Calculated properties

| compound | case | theory | remark | log10 uptake rate on W(110) minus log10 uptake rate on Si3N4 at 150 °C | log10 uptake rate on W(110) minus log10 uptake rate on Si3N4 at 250 °C | log10 uptake rate on W(110) minus log10 uptake rate on Si3N4 at 350 °C |
|---|---|---|---|---|---|---|
| bare W(110) against amorphous Si3N4 having 4.3 NH2 and 4.3 NH sites per nm² | initial uptake of (cyclopentadienyl)tris(dimethylamido)hafnium with no inhibitor, precursor at 10 Pa | transition-state theory on rev-vdW-DF2//r²SCAN+rVV10 (no better than guessing on published processes) | this method missed its lab check on sticking probabilities; first steps on ideal surfaces, not a film's selectivity; one patch of a glass that a learned potential made; the slab has a lower form; this approach missed its lab check on selectivity; uptake on Si3N4 may be too low; uptake on W(110) may be too high | 4.7 | 5.4 | 5.8 |